Q: What does rev-vdW-DF2 give for the transition state of nitrogen in-diffusion at the Ni–Si-terminated NiSi(010) surface (axes b < a < c, the most weakly bound atom of an adsorbed layer of 5.2 N atoms/nm² (3 per cell), with the others left on the surface, between its most stable site up to 2.15 Å deep and that 2.15 to 4.3 Å deep)?
A: The vibrational wavenumber of N in the frozen host (lower of two modes normal to the path) is 540 cm⁻¹ and the frozen-host vibration frequency of the nitrogen atom for the harder of its two modes transverse to the path is 711 cm⁻¹.